{"formula": "monoclinic BaPd3Ag9", "sg": "No. 12", "xc": "DFT-r2SCAN", "smallest silver–silver separation d_min [Å]": 2.72, "shortest Pd–Ag distance [Å]": 2.72, "shortest Ba–Ag distance [Å]": 3.35}
{"formula": "cubic K2ZnCoF6", "sg": "No. 225", "xc": "r2SCAN+U", "shortest Zn–F distance [Å]": 2.02, "shortest Co–F distance [Å]": 2.04, "shortest K–F distance [Å]": 2.87}
{"formula": "hexagonal CaRh2In9", "sg": "No. 191", "xc": "DFT-r2SCAN", "shortest Rh–In distance [Å]": 2.57, "shortest Ca–In distance [Å]": 3.76}
{"formula": "orthorhombic WRhIr4", "sg": "No. 65", "xc": "DFT-r2SCAN", "shortest W–Ir distance [Å]": 2.66, "shortest Rh–Ir distance [Å]": 2.67, "smallest iridium–iridium separation d_min [Å]": 2.71}
{"formula": "Ru2VGa", "sg": "P4/mmm", "xc": "DFT-r2SCAN", "shortest Ru–V distance [Å]": 2.57, "shortest Ru–Ga distance [Å]": 2.61}
{"formula": "CsK2TlCl4", "sg": "P2/m", "xc": "r2SCAN+rVV10", "shortest K–Cl distance [Å]": 3.08, "shortest Tl–Cl distance [Å]": 3.26, "shortest Cs–Cl distance [Å]": 3.35}
{"formula": "monoclinic Tl2TcF7", "sg": "No. 15", "xc": "DFT-r2SCAN", "shortest Tc–F distance [Å]": 1.92, "shortest Tl–F distance [Å]": 2.70}
{"formula": "triclinic Mg5I2O12", "sg": "No. 1", "xc": "DFT-r2SCAN", "shortest I–O distance [Å]": 1.84, "shortest Mg–O distance [Å]": 1.95}
{"formula": "tetragonal In2GaBi", "sg": "No. 123", "xc": "r2SCAN+rVV10", "shortest Ga–Bi distance [Å]": 3.19, "smallest indium–indium separation d_min [Å]": 3.19}
{"formula": "Li4GdUO6", "sg": "C2", "xc": "r2SCAN+U", "shortest Li–O distance [Å]": 2.12, "shortest U–O distance [Å]": 2.12, "shortest Gd–O distance [Å]": 2.28}
{"formula": "monoclinic Sr3AuZn3", "sg": "No. 12", "xc": "DFT-r2SCAN", "smallest zinc–zinc separation d_min [Å]": 2.55, "shortest Au–Zn distance [Å]": 2.64, "shortest Sr–Zn distance [Å]": 3.23, "shortest Sr–Au distance [Å]": 3.28}
{"formula": "triclinic Yb2CuGe4O12", "sg": "No. 2", "xc": "DFT-r2SCAN", "shortest Ge–O distance [Å]": 1.73, "shortest Cu–O distance [Å]": 1.95, "shortest Yb–O distance [Å]": 2.21}
{"formula": "tetragonal La2ScAs2", "sg": "No. 127", "xc": "r2SCAN+rVV10", "shortest Sc–As distance [Å]": 2.93, "shortest La–As distance [Å]": 2.97}
{"formula": "rhombohedral Rb6GeCl8", "sg": "No. 148", "xc": "r2SCAN+rVV10", "shortest Ge–Cl distance [Å]": 2.70, "shortest Rb–Cl distance [Å]": 3.24}
{"formula": "monoclinic Na2Tl2B10O17", "sg": "No. 15", "xc": "DFT-r2SCAN", "shortest B–O distance [Å]": 1.35, "shortest Na–O distance [Å]": 2.32, "shortest Tl–O distance [Å]": 2.83}
{"formula": "tetragonal SrScPt2Cu", "sg": "No. 119", "xc": "DFT-r2SCAN", "shortest Pt–Cu distance [Å]": 2.65, "shortest Sc–Pt distance [Å]": 2.65, "shortest Sr–Pt distance [Å]": 3.22}
{"formula": "trigonal Sc3Au2In", "sg": "No. 164", "xc": "DFT-r2SCAN", "shortest Sc–Au distance [Å]": 2.81, "shortest Sc–In distance [Å]": 3.01}
{"formula": "hexagonal zirconium (Zr)", "sg": "No. 194", "xc": "DFT-r2SCAN", "smallest zirconium–zirconium separation d_min [Å]": 3.20}
{"formula": "Cu8Au4Ge", "sg": "Pmm2", "xc": "DFT-r2SCAN", "shortest Cu–Ge distance [Å]": 2.32, "shortest Cu–Au distance [Å]": 2.62, "smallest copper–copper separation d_min [Å]": 2.62}
{"formula": "monoclinic Ni2RhSn", "sg": "No. 12", "xc": "DFT-r2SCAN", "shortest Ni–Sn distance [Å]": 2.56, "smallest nickel–nickel separation d_min [Å]": 2.59, "shortest Ni–Rh distance [Å]": 2.62}
{"formula": "CrRh6Ir2", "sg": "C2/m", "xc": "DFT-r2SCAN", "shortest Cr–Rh distance [Å]": 2.63, "shortest Rh–Ir distance [Å]": 2.66, "smallest rhodium–rhodium separation d_min [Å]": 2.66}
{"formula": "orthorhombic CaPd", "sg": "No. 63", "xc": "DFT-r2SCAN", "smallest palladium–palladium separation d_min [Å]": 2.75, "shortest Ca–Pd distance [Å]": 3.02}
{"formula": "tetragonal SrIn4Ga3", "sg": "No. 123", "xc": "DFT-r2SCAN", "smallest gallium–gallium separation d_min [Å]": 2.48, "shortest In–Ga distance [Å]": 2.82, "shortest Sr–In distance [Å]": 3.59}
{"formula": "trigonal LiZnAcF6", "sg": "No. 149", "xc": "DFT-r2SCAN", "shortest Li–F distance [Å]": 2.02, "shortest Zn–F distance [Å]": 2.02, "shortest Ac–F distance [Å]": 2.44}
{"formula": "Mg3Ag2Ga", "sg": "P4/mmm", "xc": "DFT-r2SCAN", "shortest Mg–Ag distance [Å]": 2.87, "shortest Mg–Ga distance [Å]": 2.88}
{"formula": "Y2FeCrO6", "sg": "P21/c", "xc": "r2SCAN+U", "shortest Cr–O distance [Å]": 1.98, "shortest Fe–O distance [Å]": 2.01, "shortest Y–O distance [Å]": 2.23}
{"formula": "tetragonal ScCu5Al2", "sg": "No. 123", "xc": "DFT-r2SCAN", "shortest Cu–Al distance [Å]": 2.54, "smallest copper–copper separation d_min [Å]": 2.54, "shortest Sc–Cu distance [Å]": 2.66}
{"formula": "triclinic C13H12Cl3N3Zn", "sg": "No. 2", "xc": "r2SCAN+rVV10", "shortest N–H distance [Å]": 1.01, "shortest H–C distance [Å]": 1.08, "shortest N–C distance [Å]": 1.34, "smallest carbon–carbon separation d_min [Å]": 1.36, "shortest N–Zn distance [Å]": 2.09, "shortest H–Cl distance [Å]": 2.11}
{"formula": "orthorhombic FrZnCmS3", "sg": "No. 63", "xc": "r2SCAN+rVV10", "shortest Zn–S distance [Å]": 2.30, "closest curium–sulfur separation [Å]": 2.78, "shortest Fr–S distance [Å]": 3.59}
{"formula": "orthorhombic VFeAl12", "sg": "No. 38", "xc": "DFT-r2SCAN", "shortest Fe–Al distance [Å]": 2.40, "shortest V–Al distance [Å]": 2.50}
{"formula": "trigonal Mg3Pd4Ga2", "sg": "No. 164", "xc": "DFT-r2SCAN", "shortest Mg–Pd distance [Å]": 2.66, "shortest Pd–Ga distance [Å]": 2.66}
{"formula": "rhombohedral NiB4", "sg": "No. 166", "xc": "DFT-r2SCAN", "smallest boron–boron separation d_min [Å]": 1.68, "shortest Ni–B distance [Å]": 2.07}